DFT results

Calculations on wurtzite-type Al0.75Sc0.25N with yttrium substituted on 8.33% of the cation sites ((0001) film at -1% biaxial strain, one quasi-random Al32Sc12Y4N48 cell, uniform polarization reversal through the layered hexagonal structure) with DFT (PBEsol) (remark: the same calculation in r2SCAN+rVV10 missed its lab check; real films switch at far lower fields) yield an intrinsic coercive field from max. dE/dP along the path, forward switching of 26.2 MV/cm and an intrinsic Ec from the steepest slope of the path (backward) of 25.0 MV/cm.

Calculations on F⁻-induced Si–Si bond scission in the silicon model cluster SiH2F–SiH3 in water (3 further explicit waters, etchant at 1 mol/L, associative path) with ωB97M-V/SMD//B3LYP-D4 (remark: this method missed its lab check; rough, as its top isn't a saddle) yield a gas-phase electronic component of the free-energy barrier at 25 °C of 93.0 kJ mol⁻¹, a continuum solvation correction ΔΔG_solv to the free-energy barrier at 25 °C of -18.9 kJ mol⁻¹, a zero-point correction to the Gibbs free energy barrier at 25 °C of -8.4 kJ mol⁻¹, a thermal enthalpy component of the free energy barrier at 25 °C of 1.6 kJ mol⁻¹ and an entropic contribution (−TΔS‡) to the Gibbs free energy of activation at 25 °C of -4.7 kJ mol⁻¹.

With r2SCAN+rVV10, we obtain for the reaction Si-CH3 + HBr → Si-Br + CH4 of one molecule with one Si-CH3 bond in OSG network (SiCOH) of composition Si27C18O45H54 with 1.5 silicon atoms per CH3 group (at one 1.84 Å bond picked as typical, with the attacked Si bonded to 3 O and 1 C, and the leaving C to 3 H and 1 Si at angles of 110°, 112° and 112° to the bond, at the transition state) (remark: the glass is a bond-switching model) an imaginary frequency (rest of the glass fixed) of 223 cm⁻¹, an interatomic distance from the attacked Si center to the leaving-group C of 2.19 Å, a Si–Br distance (attacked atom to the molecule's Br) of 2.85 Å, a Br(molecule)–H(transferred) distance of 2.01 Å and a distance between the leaving-group carbon and the transferring hydrogen of 1.20 Å.

Calculations on tricarbonyl(trimethylenemethane)ruthenium adsorbed on a full inhibitor layer of acetylacetone (enol) (bound by Hacac → C5H7O2* + ½ H2; 3.3 per nm²), less one molecule per cell, on bare molybdenum(110) (1.54 nm² cell) with r2SCAN+rVV10 (remark: it binds more strongly between the inhibitors) yield a closest approach of the molecule's O to any surface Mo atom of 2.38 Å, a z(Ru, precursor) − z(top heavy atom, undisturbed layer) of 1.8 Å and a Bader net charge of the adsorbate of -0.12 e.